Calculated properties

Formula  Space group  Case  Functional  Remark  Result
MoOCl4  #2  -  r2SCAN+rVV10//rev-vdW-DF2  not checked against measurements; has imaginary modes  formation enthalpy at 298 K in the harmonic approximation, referenced to solid Mo, O2 gas at 1 bar and Cl2 gas at 1 bar -1.289 eV/atom
acetone adsorbed on dried amorphous SiO2, with strained, exposed Si and 1.4 free OH per nm²  -  undissociated, 0.69 molecules/nm²  r2SCAN+rVV10  one small patch, and a learned potential made the glass; the surface is metastable, as it has a lower form; at best metastable, as a reacted form is lower in r2SCAN+rVV10  net Bader charge of the adsorbate 0.04 e; vacuum energy level shift on adsorption -1.26 eV